Computed values

gaseous InCpMe, name: (cyclopentadienyl)(methyl)indium; G0W0@ωB97X-D3(BJ)//ωB97X-D3(BJ) (remark: not checked against measurements); EB of occupied level 13 (numbered from the HOMO, degenerate levels grouped) 21.8 eV; EB of occupied level 14 (numbered from the HOMO, degenerate levels grouped) 22.1 eV; EB of occupied level 15 (numbered from the HOMO, degenerate levels grouped) 23.8 eV; EB of occupied level 16 (numbered from the HOMO, degenerate levels grouped) 23.9 eV; EB of occupied level 17 (numbered from the HOMO, degenerate levels grouped) 26.6 eV
wurtzite AlN (P63mc), Zn on Al's site next to a vacancy of Al, charge -1, spin 3/2, about Cs symmetry, nucleus: Al with 4 N at 1.86 to 1.89 Å, 5.02 Å from the atom with the most spin, mean of 2 alike; r2SCAN on HSE06 geometries (remark: the isotropic part lacks core polarization); ²⁷Al Fermi contact coupling A_iso -9.23 MHz; ²⁷Al anisotropic hyperfine constant b (A∥ = a + 2b) 0.29 MHz
monoclinic ZrO2 (P2_1/c, monoclinic), Pd(Zr), net spin 1 μB at charge +1 and 0 μB at charge 0; HISS (remark: the same atoms are lower as another defect; such values missed their lab check); structural relaxation energy of the q = +1 state from the atomic positions of the q = 0 state 1.20 eV; Huang–Rhys S of the final charge state +1 after a vertical transition at the geometry of charge state 0 33; energy of the effective phonon mode at charge +1, 1D configuration coordinate for the +1/0 transition 31 meV; structural relaxation energy of the q = 0 state from the atomic positions of the q = +1 state 1.15 eV; Huang–Rhys S of the final charge state 0 after a vertical transition at the geometry of charge state +1 30; energy of the effective phonon mode at charge 0, 1D configuration coordinate for the +1/0 transition 33 meV
HCOO adsorbed on Rh(211) precovered with 1.7 hfac per nm², 1.78 nm² cell, hfac: hexafluoroacetylacetonate; rev-vdW-DF2 (remark: the layer has a lower arrangement that the search missed; the search may have missed a lower arrangement of the layer); shortest O–Rh bond length between adsorbate and surface 2.05 Å; O–C bond length in the adsorbate 1.27 Å; C–H bond length in the adsorbate 1.10 Å
luzonite Ga3AlAs4 (P-43m), Fe on Al's site, an ordered alloy; r2SCAN with HSE06 band edges (remark: such peaks were too low in GaN; this method missed its lab check on levels); peak photon energy emitted if electron capture by the 0 charge state is radiative 0.77 eV
cleavage of the Si–Si bond in the Si cluster model Si(OH)3-SiH2SiH3 by aqueous HF2⁻, 3 further explicit waters, etchant at 1 mol/L, associative path; PBE0-D3(BJ)/SMD//B3LYP-D4 (remark: this method missed its lab check); ΔG‡(25 °C, largest rise from reactants or any earlier minimum) 55.4 kJ/mol; log10 of the per-bond transition state theory rate in s⁻¹ at 25 °C in 1 M etchant 3.1
gaseous AsF, name: arsenic monofluoride; binary-encounter-Bethe (BEB) theory on G0W0 levels//ωB97X-D3(BJ) (remark: not checked against measurements); electron-impact ionization rate constant (Maxwellian EEDF, Te = 2 eV) 1.9e-16 m³/s; electron-impact ionization rate constant (Maxwellian EEDF, Te = 3 eV) 1.3e-15 m³/s; electron-impact ionization rate constant (Maxwellian EEDF, Te = 5 eV) 7.6e-15 m³/s; electron-impact ionization rate constant (Maxwellian EEDF, Te = 10 eV) 3.6e-14 m³/s
β-Si3N4 (P6_3/m, hexagonal), Si(N)–Al(Si) complex, on the N site with 3 Si neighbours at a mean 1.73 Å, net spin 1 μB at charge +1 and 0 μB at charge 0; r²SCAN (remark: one charge is never the lowest (negative U); the pair isn't bound at some charges; such energies were too low in their lab check); vertical photoluminescence energy for electron capture at charge +1 2.71 eV; vertical optical ionization energy, electron to the conduction band, initial charge state 0 4.59 eV; vertical emission energy for radiative hole capture at charge state 0 0.39 eV; vertical absorption energy for exciting a valence band electron to the defect at charge +1 2.28 eV
the reaction CH3OH* → CH3* + OH* on Mo(110) precovered with 8.0 O per nm², 1.12 nm² cell; optB88-vdW//rev-vdW-DF2 (remark: not checked against measurements); ΔrE for separately adsorbed species -1.18 eV
N-decorated O vacancy near the interface of amorphous HfO2 on amorphous SiO2, 0.8 Å into the amorphous SiO2 from interface 1; r²SCAN (remark: one site in one model; a nearby site is lower; a lower state of another sort isn't counted; not checked against measurements); E_bind of N (isolated-atom reference, positive = stable against loss of the atom), EF at the amorphous HfO2 VBM 2.86 eV
Mo1 P1 (P-6m2, hexagonal), interstitial chlorine diffusion, on the way Cl takes a site of P and pushes that atom out, in the fastest direction, along [001], under 1 bar each of HCl and H2, as if the solution stayed dilute and no compound formed; RPBE + harmonic transition-state theory on rescaled r2SCAN geometries and vibrations (remark: not checked against measurements; the small cell strains the saddle, raising its energy; one saddle of the network is mostly a move of host atoms, with an assumed prefactor; reaching this path from the most stable site may cost more); log₁₀[Φ/(atoms m⁻¹ s⁻¹)] at 100 °C -117.6; log₁₀[Φ/(atoms m⁻¹ s⁻¹)] at 400 °C -57.3; log₁₀[Φ/(atoms m⁻¹ s⁻¹)] at 800 °C -29.3
amorphous silicon oxycarbide with 9% C and no H (modelled as Si42C10O64), reaction Si-C + CH3OH → Si-OCH3 + H-C of one molecule with one Si-C bond, at one 1.92 Å bond picked as typical, with the attacked Si bonded to 2 O and 2 C, and the leaving C to 4 Si at angles of 100°, 110° and 113° to the bond, at the transition state; r2SCAN+rVV10 (remark: the glass is a bond-switching model); ν_imag (rest of the glass frozen) 668 1/cm; Si···C separation of the attacked centre and the leaving atom 2.34 Å; interatomic distance from the attacked Si center to the O of the reacting molecule 1.71 Å; O–H distance (O from the molecule, H the transferred atom) 1.34 Å; r(leaving C···transferred H) 1.25 Å
H_i in a-In-Ga-O (In:Ga = 1:2), mean over sites; HISS (remark: a learned potential made the glass; not checked against measurements; some of its traps are shallow in r2SCAN, and may ionise in a larger cell); formation energy difference ΔEf (OH adjacent to two trapped electrons − hydride, q = -1) -0.19 eV
reaction cyclo[C(CHCH)CHCHCHCH]* → CHCHCHCHCCHCH* on Ni/Si-terminated NiSi(010) (axes b < a < c); RPBE//rev-vdW-DF2; activation energy (Ea) relative to the adsorbed reactant state 1.09 eV
Ir (Fm-3m), cleavage through a sheet of Pt on Ir sites in the (111) plane, 3.91 Pt per nm² or 1 per 4 primitive cells of the plane, neutral cell, cut between atomic planes 2.22 Å apart; r²SCAN; energy per unit area to pull the two halves far apart without relaxation 4.773 J/m²
substrate-free ZrO2 film with a thickness of 6 cation layers, cut parallel to the (111) plane of the polar Pca21 crystal, polar axis c, with 1 × (OH⁻ added on the positive face and H⁺ added on the negative face), doped with 1 Ti for Zr per 46 Å² cell, dopants in the outermost cation layer at the polarization's negative face; r2SCAN+rVV10 (remark: this method missed its lab check); Ti segregation energy relative to the film centre (negative if favourable) -0.243 eV per Ti